Formula	System	Method	Remark	Result
HCOO* on Ru(101̄5)	periodic surface cell of 1.35 square nanometres	r²SCAN+rVV10//rev-vdW-DF2	lies above a mixture of thinner and denser layers in rev-vdW-DF2	ΔEf per adsorbate at θ = 8.1 nm⁻² (ref. H₂O(g), CH₄(g), H₂(g)) 0.86 eV
wurtzite AlN doped with 16.7% Y on the cation sites	(0001) film, εxx = εyy = -2%, single SQS cell (Al₄₀Y₈N₄₈), lowest unconstrained switching pathway found, 48 f.u. switched	r²SCAN+rVV10	-	cell volume per cation at the saddle point 22.77 Å^3; c/a ratio at the saddle point 1.667; calculated band gap (at the transition state) 3.45 eV